Crystal	Space group	System	Theory	50% thermal conductivity accumulation frequency [cm-1]	90% thermal conductivity accumulation frequency [cm-1]
CaZrGeO5	P-1, triclinic	at 600 K	r²SCAN	90	573
NiGeTeO6	P-31c, trigonal	at 600 K	r2SCAN+U	82	257
PtCrSnO6	P42nm, tetragonal	at 600 K	r²SCAN	79	166
MgPSe2S	C2/m, monoclinic	at 300 K	r2SCAN+rVV10	42	77
CaMoN3	C2/m	at 300 K	r²SCAN	80	212
CsSmCdTe3	Cmcm, orthorhombic	at 300 K	r2SCAN+rVV10	31	79
YAuO3	P21/m	at 300 K	r²SCAN	70	183
α-Dy2S3	-	at 300 K	r²SCAN	51	127
AgMnCr4S8	F-43m	at 600 K	r²SCAN	40	145
AlB12C2	Cm	at 600 K	r²SCAN	149	433
Ca2BiNbO6	Cmc21, orthorhombic	at 300 K	r²SCAN	43	353
AcBr3	P63/m	at 300 K	r2SCAN+rVV10	33	103
CaLuO(BO3)	Pnma, orthorhombic	at 600 K	r²SCAN	55	312
KLiS	P4/nmm, tetragonal	at 300 K	r²SCAN	65	167
Ca3Al2N4	C2/c	at 600 K	r²SCAN	85	396
β-CoSO4	-	at 300 K	r2SCAN+U	70	206